Relaxed structures from a DFT study of these cases:
- a Ga vacancy with added 2 H near the interface of SiO2 on the polar faces of GaN
- a Ga vacancy near the interface of SiO2 on the polar faces of GaN

They can include metastable forms and reference structures, such as a clean host or a free molecule. Learned potentials proposed many of the starting structures, and made any amorphous part.

A periodic cell (Ga78H8N75O73Si33, net moment 1 μB), relaxed in r2SCAN:
267
Lattice="11.4786 0 0 -0.4415 11.4701 0 0.483 -0.349 25.1699" pbc="T T T"
N 2.287 8.863 0.43
N 8.446 7.215 0.508
N 4.579 11.126 0.597
N 9.367 4.195 0.694
N 6.235 4.894 0.74
N 3.208 5.747 0.711
N 0.102 6.493 0.708
N 5.397 8.024 0.682
N 1.871 0.475 0.841
N 0.994 3.482 0.844
N 10.694 9.576 0.818
N 7.708 10.367 0.837
N 10.3 1.203 0.9
N 7.183 1.941 0.889
N 4.094 2.739 0.959
Ga 10.24 7.748 1.249
Ga 4.057 9.361 1.209
Ga 3.701 0.899 1.337
Ga 8 5.444 1.261
Ga 1.863 7.075 1.256
Ga 7.185 8.561 1.318
Ga 1.012 10.104 1.31
Ga 6.745 0.129 1.372
Ga 8.962 2.445 1.433
Ga 2.746 4.01 1.432
Ga 11.107 4.753 1.358
Ga 4.983 6.214 1.366
Ga 0.548 1.718 1.497
Ga 5.864 3.199 1.519
Ga 9.442 10.903 1.487
N 8.043 5.504 3.25
N 1.878 7.057 3.24
N 10.235 7.788 3.238
N 4.072 9.332 3.213
N 6.736 0.137 3.331
N 3.657 0.908 3.32
N 11.129 4.736 3.317
N 4.969 6.267 3.309
N 7.173 8.549 3.273
N 0.999 10.085 3.272
N 0.565 1.691 3.417
N 8.935 2.45 3.385
N 5.85 3.202 3.433
N 2.747 3.99 3.364
N 9.402 10.859 3.41
Ga 3.195 5.782 3.94
Ga 0.101 6.534 3.902
Ga 8.492 7.268 3.925
Ga 5.395 8.062 3.904
Ga 2.322 8.827 3.914
Ga 10.722 9.552 3.944
Ga 4.526 11.102 3.94
Ga 1.894 0.39 3.96
Ga 10.271 1.182 4.023
Ga 7.174 1.913 4.007
Ga 4.065 2.693 3.998
Ga 0.981 3.486 3.996
Ga 9.358 4.251 3.963
Ga 6.301 5.006 3.974
Ga 7.619 10.334 3.955
N 1.876 0.389 5.915
N 7.158 1.925 5.944
N 4.059 2.707 5.95
N 0.98 3.471 5.928
N 9.353 4.253 5.916
N 6.289 5.009 5.922
N 3.209 5.772 5.888
N 0.108 6.531 5.877
N 8.488 7.278 5.887
N 5.401 8.062 5.891
N 2.32 8.837 5.874
N 10.723 9.563 5.899
N 7.615 10.339 5.909
N 4.528 11.115 5.9
N 10.268 1.171 5.97
Ga 8.922 2.459 6.542
Ga 11.13 4.739 6.534
Ga 4.966 6.277 6.543
Ga 1.889 7.047 6.503
Ga 10.248 7.796 6.541
Ga 7.168 8.556 6.521
Ga 4.08 9.339 6.508
Ga 9.393 10.827 6.548
Ga 6.736 0.138 6.566
Ga 3.631 0.908 6.553
Ga 0.576 1.68 6.568
Ga 5.841 3.223 6.56
Ga 2.731 4.004 6.56
Ga 8.035 5.516 6.598
Ga 0.991 10.09 6.573
N 1.919 7.049 8.432
N 6.747 0.142 8.524
N 3.619 0.919 8.505
N 0.59 1.671 8.524
N 8.907 2.455 8.47
N 5.83 3.22 8.508
N 2.7 4.016 8.502
N 11.128 4.717 8.477
N 4.96 6.178 8.504
N 10.243 7.797 8.497
N 7.379 8.616 8.455
N 4.033 9.418 8.466
N 0.994 10.096 8.55
N 9.419 10.817 8.499
N 8.014 5.505 8.565
H 4.766 8.8 8.812
H 5.233 7.067 8.92
Ga 10.256 1.18 9.029
Ga 0.146 6.519 9.01
Ga 7.153 1.948 9.146
Ga 4.031 2.737 9.078
Ga 9.363 4.219 9.142
Ga 1.889 0.401 9.236
Ga 0.961 3.459 9.197
Ga 3.178 5.767 9.211
Ga 8.498 7.256 9.25
Ga 2.297 8.795 9.158
Ga 10.727 9.545 9.22
Ga 7.657 10.376 9.21
Ga 4.528 11.184 9.151
Ga 6.27 4.952 9.278
N 10.223 1.178 10.905
N 0.223 6.523 10.873
N 3.978 2.756 10.962
N 7.118 1.949 11.093
N 9.35 4.206 11.076
N 3.227 5.762 11.123
N 2.385 8.801 11.08
N 7.732 10.362 11.137
N 4.528 11.141 11.11
N 0.892 3.428 11.216
N 8.507 7.266 11.204
N 1.92 0.405 11.289
N 6.211 4.946 11.272
N 10.791 9.487 11.257
N 5.491 8.042 11.468
Ga 4.171 9.294 11.5
Ga 11.101 4.844 11.615
Ga 6.787 0.148 11.72
Ga 3.744 1.038 11.749
Ga 0.423 1.569 11.719
Ga 8.914 2.415 11.678
Ga 5.713 3.115 11.747
Ga 10.347 7.595 11.688
Ga 9.529 10.9 11.704
Ga 2.712 4 11.815
Ga 8.009 5.447 11.793
Ga 1.9 7.009 11.793
Ga 7.242 8.609 11.945
Ga 1.109 10.027 11.918
Ga 4.922 6.29 12.014
O 10.637 6.04 13.068
O 10.953 0.334 13.202
O 4.885 2.039 13.218
H 2.695 3.926 13.338
H 1.673 6.956 13.299
O 8.956 2.025 13.448
O 6.667 -0.162 13.464
O 8.193 5.293 13.581
O 7.54 8.985 13.72
O 1.487 9.762 13.664
O 4.78 6.231 13.851
Si 9.83 0.957 14.277
Si 9.614 5.581 14.261
Si 7.109 10.375 14.433
Si 4.972 2.425 14.822
O 8.5 11.179 14.812
O 6.089 3.619 14.882
O 3.202 8.07 14.893
Si 2.408 9.48 14.942
O 10.16 4.265 14.997
O 3.556 10.639 14.971
Si 3.928 6.646 15.153
O 3.528 2.937 15.337
O 9.63 6.837 15.283
O 2.772 5.507 15.398
O 10.6 1.695 15.488
O 0.995 3.492 15.721
O 6.116 10.237 15.725
O 5.433 1.197 15.755
Si 10.905 3.215 15.967
Si 2.501 4.02 15.966
O 7.378 5.842 16.04
Si 4.749 11.075 15.986
Si 6.792 4.311 16.171
O 1.546 9.534 16.3
Si 8.526 6.946 16.447
O 4.784 6.784 16.568
O 7.921 3.299 16.722
O 8.189 8.522 16.672
O 10.508 9.868 16.863
O 5.634 4.437 17.306
O 10.363 3.354 17.505
Si 0.505 9.581 17.506
Si 9.028 9.649 17.498
O 4.241 10.801 17.497
O 2.657 4.065 17.553
O 8.119 10.973 17.697
Si 5.279 5.926 17.872
O 9.126 6.464 17.873
Si 8.829 3.203 18.07
O 0.525 8.162 18.31
O 0.929 10.787 18.525
O 6.612 6.425 18.7
O 8.581 1.818 18.847
Si 2.758 4.854 18.94
O 4.078 5.801 18.942
Si 4.882 -0.176 19.026
Si 8.015 0.314 19.007
O 9.379 9.186 19.019
O 8.364 4.362 19.115
Si 8.146 5.971 19.071
O 6.424 0.277 19.158
O 1.468 5.797 19.196
O 3.994 1.162 19.282
Si 1.001 7.293 19.596
O 2.895 3.661 20
O 4.03 10.05 20.011
Si 1.2 -0.144 20.052
O 2.28 8.039 20.244
O 1.645 1.396 20.279
Si 3.124 2.096 20.294
Si 9.438 10.1 20.364
O 8.15 11.07 20.353
O 8.61 6.629 20.464
O 10.698 11.104 20.47
O 11.247 7.124 20.659
Si 2.874 9.375 20.94
O 1.678 10.458 21.055
Si 9.786 7.365 21.302
O 9.504 8.952 21.486
O 3.955 2.184 21.674
O 5.348 0.034 22.327
O 3.245 8.938 22.47
Si 4.831 1.47 22.805
O 9.669 6.755 22.828
O 5.732 8.958 23.398
O 4.91 4.465 23.504
O 11.059 4.584 23.534
O 1.115 7.65 23.499
O 6.045 2.235 23.573
O 9.765 2.229 23.611
O 8.356 4.418 23.625
O 2.318 5.046 23.554
O 6.971 6.563 23.649
O 1.113 1.198 23.721
O 7.78 -0.244 23.798
O 4.273 6.909 23.792
O 8.317 8.638 23.824
Si 2.279 8.707 23.771
Ga 5.594 10.696 23.773
O 9.906 10.657 23.819
O 3.696 1.025 23.949
Ga 0.75 5.901 23.915
Si 8.526 7.053 23.935
O 1.624 10.203 23.867
Si 9.783 3.769 24.038
Ga 6.597 4.005 23.959
Ga 10.849 0.899 24.094
Si 3.768 5.383 24.083
Si 5.73 7.559 24.079
Si 2.301 0.282 24.249
Si 8.44 10.173 24.235
H 7.637 1.563 25.033
H 1.485 3.08 24.99
H 11.122 9.346 24.971
H 4.657 2.419 25.114

A periodic cell (Ga78H8N75O73Si33, net moment 1 μB), relaxed in r2SCAN:
267
Lattice="11.4786 0 0 -0.4415 11.4701 0 0.483 -0.349 25.1699" pbc="T T T"
N 2.289 8.887 0.428
N 8.453 7.242 0.507
N 4.59 11.152 0.589
N 9.374 4.22 0.696
N 6.244 4.922 0.735
N 3.214 5.774 0.709
N 0.104 6.516 0.711
N 5.406 8.052 0.676
N 1.881 0.501 0.845
N 1.003 3.51 0.844
N 10.702 9.602 0.821
N 7.719 10.39 0.829
N 10.309 1.225 0.901
N 7.194 1.965 0.882
N 4.106 2.767 0.953
Ga 4.065 9.388 1.201
Ga 3.716 0.926 1.331
Ga 8.009 5.472 1.261
Ga 1.867 7.1 1.251
Ga 10.245 7.775 1.251
Ga 7.194 8.587 1.317
Ga 1.018 10.131 1.314
Ga 6.757 0.152 1.367
Ga 8.972 2.47 1.43
Ga 2.756 4.037 1.428
Ga 11.113 4.778 1.36
Ga 4.992 6.242 1.358
Ga 0.557 1.745 1.494
Ga 5.878 3.225 1.511
Ga 9.447 10.927 1.489
N 8.061 5.54 3.249
N 1.888 7.089 3.232
N 10.245 7.82 3.242
N 4.086 9.363 3.205
N 6.754 0.166 3.327
N 3.676 0.94 3.314
N 11.143 4.767 3.32
N 4.984 6.298 3.301
N 7.188 8.579 3.268
N 1.012 10.116 3.276
N 0.579 1.724 3.415
N 8.951 2.482 3.382
N 5.871 3.232 3.424
N 2.763 4.021 3.362
N 9.413 10.888 3.413
Ga 1.912 0.425 3.949
Ga 3.209 5.819 3.927
Ga 0.113 6.57 3.899
Ga 8.501 7.306 3.94
Ga 5.414 8.094 3.903
Ga 2.34 8.856 3.906
Ga 10.733 9.583 3.947
Ga 4.546 11.131 3.931
Ga 10.285 1.213 4.017
Ga 7.192 1.942 4.002
Ga 4.087 2.727 3.987
Ga 0.997 3.519 3.994
Ga 9.372 4.283 3.962
Ga 6.319 5.038 3.962
Ga 7.63 10.355 3.967
N 1.903 0.431 5.906
N 7.184 1.961 5.942
N 4.094 2.747 5.94
N 1.004 3.51 5.931
N 9.375 4.287 5.916
N 6.316 5.045 5.909
N 3.224 5.818 5.874
N 0.126 6.573 5.874
N 8.501 7.321 5.9
N 5.423 8.101 5.876
N 2.34 8.865 5.868
N 10.741 9.602 5.906
N 7.63 10.364 5.915
N 4.553 11.149 5.894
N 10.291 1.208 5.963
Ga 3.663 0.948 6.532
Ga 8.949 2.494 6.542
Ga 2.769 4.048 6.533
Ga 11.151 4.786 6.522
Ga 4.993 6.327 6.518
Ga 1.901 7.081 6.505
Ga 10.262 7.832 6.548
Ga 4.103 9.369 6.494
Ga 1.02 10.127 6.544
Ga 9.399 10.869 6.543
Ga 6.766 0.172 6.561
Ga 0.596 1.713 6.554
Ga 5.877 3.266 6.554
Ga 8.059 5.556 6.592
Ga 7.178 8.591 6.62
N 4.958 6.109 8.447
N 6.786 0.186 8.521
N 3.67 0.96 8.487
N 0.625 1.709 8.522
N 8.948 2.493 8.475
N 5.883 3.268 8.51
N 2.756 4.061 8.474
N 11.158 4.773 8.468
N 1.923 7.081 8.45
N 10.272 7.84 8.516
N 7.191 8.603 8.527
N 4.075 9.424 8.464
N 1.049 10.137 8.52
N 9.427 10.879 8.492
N 8.058 5.546 8.564
H 4.856 8.796 8.692
Ga 10.28 1.214 9.039
Ga 0.153 6.561 9.044
Ga 4.083 2.782 9.056
Ga 1.009 3.524 9.123
Ga 9.399 4.259 9.139
Ga 2.335 8.827 9.143
Ga 10.757 9.629 9.135
Ga 4.577 11.204 9.111
Ga 1.946 0.432 9.184
Ga 7.201 1.978 9.15
Ga 3.207 5.824 9.202
Ga 8.444 7.357 9.173
Ga 7.657 10.327 9.172
Ga 6.321 5.023 9.272
H 5.675 7.959 10.461
N 10.299 1.233 10.945
N 4.039 2.807 10.941
N 0.195 6.567 10.953
N 7.17 1.976 11.109
N 0.981 3.511 11.104
N 9.396 4.223 11.063
N 3.249 5.825 11.119
N 2.399 8.838 11.085
N 10.832 9.602 11.142
N 7.761 10.393 11.131
N 4.565 11.187 11.08
N 8.523 7.321 11.201
N 1.983 0.449 11.279
N 6.263 5.001 11.29
Ga 10.341 7.789 11.438
Ga 0.553 1.696 11.497
N 5.521 8.075 11.474
Ga 4.143 9.397 11.49
Ga 6.828 0.177 11.731
Ga 3.8 1.096 11.744
Ga 8.966 2.45 11.729
Ga 5.769 3.149 11.735
Ga 11.143 4.828 11.661
Ga 9.54 10.946 11.712
Ga 2.76 4.043 11.778
Ga 8.091 5.48 11.795
Ga 1.903 7.046 11.834
Ga 1.105 10.084 11.908
Ga 7.343 8.678 11.993
Ga 4.924 6.249 12.053
O 4.897 2.032 13.197
O 10.746 0.009 13.316
H 2.736 3.951 13.299
H 1.741 6.974 13.338
O 11.027 5.452 13.352
O 6.102 11.177 13.429
O 8.948 1.939 13.466
O 8.364 5.248 13.545
O 1.43 9.685 13.635
O 7.476 8.949 13.779
O 4.772 6.296 13.864
Si 9.748 0.824 14.331
Si 9.763 5.365 14.334
Si 6.987 10.332 14.484
Si 4.941 2.396 14.814
O 6.091 3.557 14.896
Si 2.325 9.445 14.942
O 3.16 8.054 14.958
O 3.439 10.637 14.953
O 8.277 11.207 14.965
Si 3.893 6.625 15.185
O 3.479 2.907 15.281
O 9.929 4.093 15.298
O 9.718 6.706 15.273
O 2.75 5.462 15.376
O 10.62 1.548 15.491
O 5.367 1.149 15.738
O 5.955 10.147 15.733
O 0.926 3.452 15.768
Si 2.45 3.975 15.95
O 7.422 5.722 16.03
Si 4.625 11.041 15.989
Si 10.861 3.045 16.072
Si 6.809 4.211 16.207
O 1.45 9.512 16.284
Si 8.587 6.823 16.418
O 4.766 6.721 16.586
O 8.204 8.396 16.638
O 7.861 3.15 16.815
O 10.437 9.849 16.889
O 5.62 4.371 17.304
O 2.678 4.008 17.528
Si 0.44 9.572 17.515
Si 8.961 9.554 17.501
O 4.1 10.788 17.493
O 10.346 3.081 17.629
O 8.007 10.845 17.73
Si 5.275 5.851 17.884
O 9.145 6.357 17.87
Si 8.79 3.053 18.15
O 0.491 8.164 18.338
O 0.882 10.79 18.511
O 6.62 6.337 18.697
O 8.486 1.691 18.948
Si 2.732 4.802 18.916
Si 4.773 -0.207 19.024
Si 7.917 0.188 19.045
O 4.075 5.719 18.958
O 9.317 9.083 19.018
O 8.37 4.27 19.15
O 1.445 5.765 19.104
Si 8.158 5.88 19.07
O 6.326 0.18 19.162
O 3.925 1.154 19.281
Si 0.98 7.239 19.578
O 2.781 3.616 19.993
O 3.908 10.034 20.012
Si 1.117 -0.197 20.054
Si 3.061 2.066 20.314
O 2.271 7.94 20.254
O 1.607 1.317 20.356
Si 9.379 10.017 20.351
O 8.041 10.916 20.381
O 10.592 11.084 20.404
O 8.613 6.556 20.462
O 11.245 7.03 20.654
Si 2.787 9.312 20.939
O 1.523 10.318 21.041
Si 9.788 7.296 21.295
O 9.534 8.887 21.479
O 3.934 2.194 21.667
O 5.343 0.054 22.317
O 3.211 8.929 22.466
Si 4.828 1.491 22.795
O 9.667 6.73 22.837
O 5.731 8.98 23.386
O 4.908 4.482 23.505
O 11.071 4.587 23.537
O 1.083 7.681 23.521
O 9.766 2.242 23.619
O 6.046 2.257 23.555
O 8.359 4.426 23.625
O 2.319 5.082 23.551
O 6.976 6.585 23.649
O 1.121 1.226 23.728
O 7.79 -0.226 23.789
O 4.282 6.93 23.79
Si 2.26 8.728 23.781
O 8.331 8.658 23.81
Ga 5.604 10.72 23.759
O 9.917 10.676 23.81
Ga 0.744 5.922 23.917
Si 8.531 7.072 23.936
O 1.629 10.234 23.869
O 3.703 1.05 23.951
Si 9.787 3.784 24.039
Ga 6.599 4.025 23.952
Ga 10.856 0.917 24.095
Si 3.771 5.409 24.08
Si 5.737 7.583 24.073
Si 8.45 10.192 24.227
Si 2.307 0.31 24.255
H 7.654 1.586 25.026
H 1.491 3.109 24.99
H 11.129 9.372 24.974
H 4.666 2.447 25.108

A periodic cell (Ga78H8N75O73Si33, net moment 1 μB), relaxed in r2SCAN:
267
Lattice="11.4786 0 0 -0.4415 11.4701 0 0.483 -0.349 25.1699" pbc="T T T"
N 2.265 8.858 0.409
N 8.433 7.21 0.504
N 4.573 11.129 0.582
N 9.354 4.189 0.69
N 6.232 4.879 0.725
N 3.188 5.736 0.685
N 0.088 6.488 0.699
N 5.381 8.017 0.67
N 1.863 0.469 0.836
N 0.98 3.474 0.834
N 10.679 9.571 0.819
N 7.696 10.359 0.838
N 10.288 1.195 0.903
N 7.175 1.927 0.893
N 4.087 2.73 0.951
Ga 1.852 7.07 1.241
Ga 10.228 7.743 1.247
Ga 4.031 9.366 1.171
Ga 3.693 0.892 1.338
Ga 11.096 4.746 1.35
Ga 7.992 5.439 1.259
Ga 4.966 6.19 1.325
Ga 7.171 8.554 1.311
Ga 0.997 10.1 1.308
Ga 6.732 0.117 1.382
Ga 8.952 2.439 1.434
Ga 2.734 3.999 1.415
Ga 0.539 1.71 1.494
Ga 5.857 3.188 1.514
Ga 9.427 10.897 1.492
N 1.869 7.054 3.224
N 10.22 7.785 3.239
N 4.028 9.344 3.16
N 6.729 0.119 3.344
N 3.654 0.899 3.32
N 2.737 3.975 3.348
N 11.121 4.728 3.309
N 8.039 5.508 3.25
N 4.948 6.229 3.261
N 7.136 8.533 3.278
N 0.983 10.084 3.268
N 0.557 1.684 3.413
N 8.926 2.447 3.386
N 5.849 3.193 3.428
N 9.384 10.851 3.417
Ga 5.314 8.041 3.777
Ga 3.177 5.766 3.919
Ga 0.095 6.527 3.888
Ga 8.475 7.274 3.932
Ga 2.303 8.827 3.917
Ga 10.712 9.55 3.947
Ga 1.889 0.386 3.961
Ga 10.264 1.18 4.018
Ga 7.168 1.902 4.012
Ga 4.061 2.687 3.994
Ga 0.975 3.479 3.991
Ga 9.353 4.249 3.966
Ga 6.297 5 3.959
Ga 7.606 10.309 3.969
Ga 4.514 11.083 3.952
N 5.157 8.024 5.75
N 1.884 0.392 5.914
N 7.164 1.913 5.949
N 4.071 2.709 5.945
N 0.988 3.47 5.922
N 9.357 4.255 5.918
N 6.31 5.015 5.906
N 3.207 5.759 5.861
N 0.134 6.507 5.86
N 8.537 7.272 5.901
H 6.059 8.461 5.888
N 2.286 8.836 5.869
N 10.719 9.566 5.902
N 7.639 10.33 5.929
N 4.534 11.092 5.909
N 10.282 1.192 5.964
Ga 11.139 4.729 6.539
Ga 4.961 6.252 6.528
Ga 1.904 7.04 6.497
Ga 6.736 0.125 6.59
Ga 3.645 0.906 6.558
Ga 0.595 1.688 6.572
Ga 8.925 2.464 6.551
Ga 5.853 3.225 6.558
Ga 2.739 4.002 6.558
Ga 8.047 5.516 6.618
Ga 10.339 7.775 6.552
Ga 4.004 9.357 6.639
Ga 0.987 10.096 6.582
Ga 9.439 10.877 6.567
Ga 7.664 8.662 6.85
N 4.935 6.058 8.441
N 1.923 7.045 8.422
N 6.768 0.147 8.535
N 3.638 0.94 8.503
N 0.607 1.68 8.525
N 8.923 2.461 8.477
N 5.853 3.24 8.509
N 2.712 4.022 8.501
N 11.143 4.716 8.482
N 10.287 7.786 8.505
N 4.017 9.393 8.527
N 9.426 10.84 8.513
N 8.048 5.516 8.58
N 7.307 8.578 8.622
N 0.97 10.108 8.55
Ga 10.274 1.185 9.037
Ga 0.171 6.518 9.02
Ga 7.168 1.945 9.147
Ga 4.051 2.746 9.07
Ga 9.382 4.221 9.149
Ga 2.323 8.812 9.116
Ga 4.538 11.119 9.096
Ga 1.911 0.397 9.217
Ga 0.977 3.462 9.196
Ga 3.187 5.795 9.199
Ga 10.727 9.55 9.219
Ga 7.657 10.339 9.231
Ga 6.303 4.99 9.277
Ga 8.517 7.287 9.271
H 5.705 7.909 10.37
N 10.249 1.19 10.914
N 0.246 6.511 10.886
N 4.001 2.76 10.956
N 7.14 1.952 11.096
N 9.371 4.205 11.088
N 3.248 5.77 11.118
N 2.376 8.787 11.072
N 4.559 11.15 11.093
N 0.916 3.429 11.22
N 8.543 7.264 11.243
N 7.762 10.376 11.175
N 1.941 0.403 11.283
N 6.236 4.952 11.28
Ga 4.154 9.318 11.303
N 10.805 9.488 11.265
N 5.546 8.021 11.384
Ga 11.122 4.838 11.628
Ga 6.802 0.156 11.729
Ga 3.762 1.032 11.723
Ga 0.454 1.573 11.716
Ga 8.934 2.415 11.687
Ga 5.733 3.109 11.742
Ga 10.386 7.595 11.701
Ga 9.562 10.915 11.711
Ga 2.732 3.996 11.803
Ga 8.04 5.443 11.809
Ga 1.916 7.007 11.8
Ga 1.124 10.028 11.916
Ga 4.923 6.23 12.021
Ga 7.341 8.631 11.973
O 10.663 6.027 13.088
O 10.971 0.336 13.214
O 4.903 2.053 13.217
H 2.746 3.958 13.329
H 1.701 6.949 13.308
O 6.657 -0.151 13.474
O 8.96 2.013 13.456
O 8.207 5.29 13.596
O 1.475 9.767 13.667
O 4.805 6.342 13.837
O 7.441 8.954 13.758
Si 9.838 0.946 14.281
Si 9.629 5.579 14.274
Si 7.085 10.383 14.448
Si 4.975 2.438 14.819
O 8.505 11.152 14.792
O 6.079 3.646 14.886
O 3.182 8.09 14.925
Si 2.396 9.505 14.948
O 10.157 4.261 15.018
O 3.548 10.661 14.973
Si 3.93 6.676 15.154
O 3.525 2.935 15.332
O 9.633 6.844 15.288
O 2.802 5.504 15.359
O 10.598 1.687 15.499
O 0.996 3.499 15.721
O 6.105 10.261 15.748
O 5.436 1.216 15.761
Si 10.908 3.208 15.977
Si 2.505 4.028 15.954
O 7.376 5.856 16.046
Si 4.735 11.097 15.993
Si 6.791 4.325 16.178
O 1.536 9.574 16.305
Si 8.527 6.958 16.449
O 4.784 6.793 16.567
O 7.92 3.309 16.724
O 8.188 8.533 16.673
O 10.498 9.887 16.862
O 5.635 4.449 17.315
O 10.364 3.347 17.515
O 2.66 4.1 17.539
Si 0.493 9.603 17.509
Si 9.021 9.663 17.5
O 4.219 10.821 17.501
O 8.109 10.986 17.698
Si 5.278 5.938 17.876
O 9.125 6.478 17.876
Si 8.826 3.21 18.074
O 0.517 8.178 18.304
O 0.909 10.805 18.535
O 6.61 6.439 18.702
O 8.567 1.828 18.854
Si 2.755 4.873 18.935
O 4.075 5.819 18.945
Si 4.868 -0.163 19.03
Si 8.003 0.324 19.01
O 9.375 9.202 19.021
O 8.364 4.374 19.114
Si 8.144 5.982 19.072
O 6.412 0.286 19.157
O 1.462 5.813 19.189
O 3.981 1.174 19.288
Si 0.991 7.308 19.589
O 2.888 3.673 19.989
O 4.019 10.059 20.012
Si 1.186 -0.127 20.062
O 2.266 8.056 20.24
O 1.631 1.414 20.285
Si 3.111 2.111 20.295
Si 9.428 10.112 20.369
O 8.138 11.078 20.355
O 8.602 6.639 20.467
O 10.686 11.118 20.485
O 11.237 7.135 20.651
Si 2.862 9.388 20.941
O 1.672 10.477 21.058
Si 9.779 7.374 21.303
O 9.495 8.96 21.488
O 3.942 2.197 21.676
O 5.339 0.037 22.315
O 3.227 8.945 22.47
Si 4.817 1.469 22.799
O 9.666 6.758 22.827
O 5.72 8.959 23.39
O 4.903 4.46 23.489
O 11.048 4.575 23.529
O 2.304 5.049 23.523
O 1.092 7.648 23.484
O 6.032 2.226 23.572
O 9.751 2.22 23.611
O 8.348 4.412 23.611
O 6.963 6.561 23.638
O 1.1 1.2 23.723
O 7.777 -0.247 23.79
O 4.266 6.903 23.773
O 8.304 8.634 23.823
Si 2.251 8.709 23.762
O 9.899 10.649 23.823
Ga 5.59 10.701 23.761
O 3.682 1.017 23.939
Ga 6.59 3.994 23.947
Ga 0.736 5.897 23.903
Si 8.517 7.049 23.93
O 1.593 10.203 23.86
Si 9.771 3.761 24.033
Ga 10.836 0.892 24.097
Si 3.754 5.378 24.057
Si 5.721 7.556 24.064
Si 2.286 0.279 24.245
Si 8.431 10.168 24.235
H 7.631 1.544 25.036
H 1.467 3.066 24.98
H 11.104 9.345 24.973
H 4.657 2.405 25.107
